Computed values

According to r2SCAN on HSE06 geometries, H(i)–Ti(Si) in 4H-SiC (4H polytype, charge 0, spin 1/2, on the quasi-cubic site of Si, about Cs symmetry, nucleus: Si with 4 C at 1.84 to 1.93 Å, 2.83 Å from the atom with the most spin) (remark: this charge is never the stable one; the isotropic part lacks core polarization) has an A_iso(²⁹Si) of -45.1 MHz and an A_dip(²⁹Si) (A∥ = A_iso + 2A_dip) of -1.44 MHz. At the PBEsol on HSE06 geometries level, Ni(i)–B(Si) in Si (charge 0, spin 1/2, about Cs symmetry, nucleus: Si with 1 B at 2.17 Å, 3 Si at 2.38 to 2.42 Å and 1 Ni at 2.54 Å, 2.54 Å from the atom with the most spin) (remark: another electronic state than HSE06's; the isotropic part lacks core polarization) shows an A_iso(²⁹Si) of -2.43 MHz and an A_dip(²⁹Si) (A∥ = A_iso + 2A_dip) of 0.99 MHz.